Calculated properties

Calculations on AgNbF6 (P4_2/mcm) with HSE06 yield a computed minimum direct band gap of 4.74 eV.
Calculations on PH3S (P-1) with r2SCAN+D4 yield a computed minimum direct band gap of 3.26 eV.
With r2SCAN, we obtain for NaUF6 (Fm-3m) a computed minimum direct band gap of 2.14 eV.
Calculations on wurtzite-derived Zn3MoN4 with HSE06 yield a computed minimum direct band gap of 3.57 eV.
Calculations on LiAl(CO3)2 (R-3) with HSE06 yield a computed minimum direct band gap of 7.46 eV, a ρ of 2.92 g/cm3 and a formation energy ΔEcp relative to the most competing phases of -33 meV atom⁻¹.
With PBE, we obtain for RbNaSeO3 (P63mc) a computed minimum direct band gap of 4.68 eV.
Calculations on LaTh2O4N (Imm2) with HSE06 yield a computed minimum direct band gap of 3.26 eV.
Calculations on RbKO (Pnma) with HSE06 yield a computed minimum direct band gap of 3.58 eV.
With r2SCAN+rVV10, we obtain for Cs2GeS3 (C2/m) a computed minimum direct band gap of 2.89 eV.
With HSE06, we obtain for FeSe2 (Pa-3) a computed minimum direct band gap of 1.58 eV.
With HSE06, we obtain for AgReO4 (C2/m) a computed minimum direct band gap of 4.30 eV.
Calculations on hexagonal Na3P (P63/mmc) with HSEsol yield a computed minimum direct band gap of 1.10 eV, a ρ of 1.83 g/cm3 and a formation energy ΔEcp relative to the most competing phases of -149 meV atom⁻¹. In the lab, Na3P (P63/mmc) shows a density of 1.74 g/cm³.